CuMgP (Pnma); r2SCAN; V/N 14.7 Å3/atom
CoMnSb₂ (P3̄m1); r2SCAN+rVV10; formation energy -0.19 eV atom⁻¹
Sn₂Hf₅Te₂S₁₀ (C2/m); HSE06; theoretical E_g^dir 1.25 eV
FeMnWB₂ (Cmmm); r2SCAN; density 10.59 g cm⁻³; cohesive energy per atom 5.98 eV atom⁻¹; total DOS at the Fermi energy 0.517 per eV per atom